transition-state theory on r2SCAN+rVV10 (no better than guessing on published processes) run on clean (0001) surface of cobalt in comparison with amorphous SiO₂ bearing 4.1 OH per square nanometer, initial uptake of HfCl4 after the inhibitor bis(dimethylamino)dimethylsilane (100 Pa; a layer with a one-molecule gap in each cell wherever it stays, which leaves Co(0001) with none), under 10 Pa of precursor (remark: this method missed its lab check on sticking probabilities; first steps on ideal surfaces, not a film's selectivity; one patch of a glass that a learned potential made; the slab has a lower form; this approach missed its lab check on selectivity; uptake on Co(0001) may be too high; uptake on SiO2 may be too high) finished: log10 of the uptake selectivity for Co(0001) over SiO₂ (ratio of rates) at 150 °C = 0.1, log10 of the uptake selectivity for Co(0001) over SiO₂ (ratio of rates) at 250 °C = 0.5, log10 of the uptake selectivity for Co(0001) over SiO₂ (ratio of rates) at 350 °C = 1.1